Calculated properties

- bare monoclinic HfO2(-111), surface Hf atom (bonded to 6 O, and to N of the adsorbate; 1.1 Å below the adsorbate-free surface's top heavy atom) beside intact adsorbed NF3, coverage 0.76 per nm²: HSE06 ΔSCF on r2SCAN+rVV10 geometries (remark: its lab check passed, but had no case like this; at best metastable, as a reacted form is lower; less sure for a transition metal in a compound) hafnium 4f7/2 core-electron binding energy shift (ΔCEBE) from the same level in the substrate 0.30 eV